Calculated properties

β-trisilicon tetranitride, (0001)-oriented surface, 4.4 Å thin film by PW91 → E_vac − E_CBM 4.66 eV [experiment: Si3N4 (amorphous): electron affinity 2.1 eV]
Ba2ZrSnO6 [#225], v_O⁰ center, 40-atom cell, chemical potentials of the pure elements by GGA-PBEsol → defect formation enthalpy ΔHf 4.73 eV
Ti4NbAl2C3 [#160] by GGA-PBEsol → formation energy from the elements -0.78 eV per atom
ZrGeO4 (zirconium orthogermanate) [#65], (100)-oriented surface, 6.5 Å thin film by GGA-PBE → E_vac − E_CBM 6.06 eV
ZnAl2 [#164], C_i⁰ center, 24-site supercell by LDA → D(E) averaged from about 0.4 eV below to about 0.4 eV above EF 0.310 states/eV per atom
ZnCdTi2O6 [#146] by GGA-PBE (remark: doubtful: it includes the strain energy of another functional's geometry) → formation energy from the elements -2.29 eV per atom
ordered Ge0.8Si0.2 [#8], Al_Ge center (site 1 of 8), 1 out of 24 by GFN1-xTB (tight binding) → calculated energy gap between occupied and unoccupied states 0.000 eV
FeNi6Sb [P4/mmm], neutral Fe vacancy, 32-atom cell by GGA-PBEsol → mean radial shift ⟨Δr⟩ of the defect's first neighbours (negative if inward) -0.022 Å, displacement d_max of the most displaced host atom 0.059 Å